First-principles data

V5Mo2Cr2 (space group P-1)
functional: r2SCAN meta-GGA
Fermi-level DOS projected onto V 3d orbitals (per eV per V atom): 1.15
Fermi-level DOS projected onto Mo 4d orbitals (per eV per Mo atom): 0.43
Fermi-level DOS projected onto Cr 3d orbitals (per eV per Cr atom): 0.76